HSE06 run on ordered Ta0.5Nb0.5CoGe [P-4m2] (remark: doubtful: it includes the strain energy of another functional's geometry) finished: ΔH_mix relative to NbCoGe (F-43m) and TaCoGe (F-43m) = -0.520 meV/atom
HSE06+D3(BJ) run on ordered InTe0.25Se0.25S0.5 [Cm] finished: average volume per atom = 28.6 Å³/atom
PBEsol run on AlInSc4N6 [Amm2] finished: electron effective mass m* = 0.31 mₑ
PET-OMAD-S (machine-learned potential) run on In2La3 [Immm], (010) plane strained biaxially by -1.2% (remark: without LO-TO splitting) finished: ω_max(Γ) = 155 1/cm
WC run on Y2NiZn [P4/mmm], on the lattice of Y2AuZn finished: calculated band gap = 0.00 eV
r2SCAN+D4 run on ordered Ga0.5Al0.5P0.25Sb0.75 [Amm2] finished: formation energy = -0.27 eV/atom
LDA run on Zr4GaC2S [P-6m2] finished: average volume per atom = 15.5 Å³/atom
rVV10 run on Nb10CoRh [C2/m], +1.5% biaxial strain in the (100) plane finished: near-Fermi-level density of states (DOS, window half-width ≈ 0.4 eV) = 0.951 states/eV per atom